Computed values

formula  system  method  remark  IP (average of both sides) [eV]  mean electron affinity of the two faces [eV]  calculated bandgap (counting any surface states) [eV]
antipolar Pbca Hf0.5Zr0.5O2 (010) slab in vacuum (4 cation layers)  pristine surface, alternating planes of hafnium and zirconium, indexed using lattice parameters 10.0, 5.2 and 5.1 Å  r2SCAN+rVV10  not checked against measurements; the k-mesh can miss a band edge  8.16  4.47  3.7